amorphous hydrogenated silicon carbide (a-SiC:H) containing 42 at.% hydrogen (Si₄₀C₄₄H₆₀ model), reaction Si-CH3 + HBr → Si-Br + CH4 of one molecule with one Si-CH3 bond, at one 1.86 Å bond picked as typical, with the attacked Si bonded to 4 C, and the leaving C to 3 H and 1 Si at angles of 107°, 113° and 114° to the bond by transition-state theory on r²SCAN+rVV10 (remark: not checked against measurements; the glass is a bond-switching model; the highest of 2 saddles; no tunnelling or back reaction) => log₁₀(k0/s⁻¹) at 900 °C, with the zero-point term absorbed into the prefactor k0 12.1
Hf₂Si₂O₅N₂ in the amorphous state, reaction Si-N + HBr → Si-Br + H-N of one molecule with one Si-N bond, at one 1.75 Å bond picked for a low transition state and as typical, with the attacked Si bonded to 2 O and 2 N, and the leaving N to 3 Si at angles of 110° and 120° to the bond by transition-state theory on r²SCAN+rVV10 (remark: not checked against measurements; a learned potential made the glass; other bonds change too; includes the molecule's move from another atom, where it may react more easily; the attacked bond doesn't fully break; a higher saddle may lie on the way; no tunnelling or back reaction) => log₁₀(k0/s⁻¹) at 25 °C, with the zero-point term absorbed into the prefactor k0 14.0, log₁₀(k0/s⁻¹) at 400 °C, with the zero-point term absorbed into the prefactor k0 13.3, log₁₀(k0/s⁻¹) at 900 °C, with the zero-point term absorbed into the prefactor k0 13.1
amorphous SiOCN with 11 at.% H (Si₄₀O₄₀N₁₈C₁₀H₁₄ model), reaction Si-C + H2S → Si-SH + H-C of one molecule with one Si-C bond, at one 1.88 Å bond picked as typical, with the attacked Si bonded to 2 O, 1 N and 1 C, and the leaving C to 2 H and 2 Si at angles of 106°, 106° and 129° to the bond by transition-state theory on r²SCAN+rVV10 (remark: not checked against measurements; the glass is a bond-switching model; no tunnelling or back reaction) => log₁₀(k0/s⁻¹) at 900 °C, with the zero-point term absorbed into the prefactor k0 13.4
HfAl₂O₅ in the amorphous state, reaction Hf-O + H2 → Hf-H + H-O of one molecule with one Hf-O bond, at one 2.07 Å bond picked for a low product, with the attacked Hf bonded to 7 O, and the leaving O to 2 Al and 1 Hf at angles of 103° and 104° to the bond by transition-state theory on r²SCAN+rVV10 (remark: not checked against measurements; a learned potential made the glass; rough, as the saddle's unstable mode wasn't resolved; the attacked bond doesn't fully break; a higher saddle may lie on the way; no tunnelling or back reaction) => log₁₀(k0/s⁻¹) at 25 °C, with the zero-point term absorbed into the prefactor k0 11.5, log₁₀(k0/s⁻¹) at 400 °C, with the zero-point term absorbed into the prefactor k0 11.8, log₁₀(k0/s⁻¹) at 900 °C, with the zero-point term absorbed into the prefactor k0 11.7